Computed values

Task: estimate the DFT (r2SCAN) result for a (001)-oriented surface of tetragonal Ti6CN2 (No. 136) (9.1 Å thick film).
Answer: mean nearest-neighbour distance 2.013 Å, separation of the film's two opposite outermost atomic planes 7.463 Å and smallest interatomic separation 1.908 Å

Task: estimate the DFT (r2SCAN) result for a (100)-oriented surface of tetragonal Y2Sc2CSb2 (No. 139) (4.4 Å thick film).
Answer: mean nearest-neighbour distance 2.520 Å, separation of the film's two opposite outermost atomic planes 2.350 Å and smallest interatomic separation 2.153 Å